Within r2SCAN meta-GGA, C2Fe2Sr in I4/mmm, No. 139 is found to have a minimum optical phonon frequency ω_min at the Γ point (imaginary modes negative) of 108.4 1/cm. Within r2SCAN meta-GGA, C5Nb2Si2Zr in R3m, No. 160 is found to have a cell volume per atom of 13.1 A^3/atom. Experimentally, CrSi (P213) has a formation enthalpy of -15 kcal/mol (298 K). Within HSE06 hybrid DFT, B20 chromium monosilicide is found to have a formation enthalpy of 0.25 eV/atom. Within MS-PBEl, Cd4S3Se in I4/mmm, No. 139 is found to have a formation enthalpy of -0.44 eV/atom.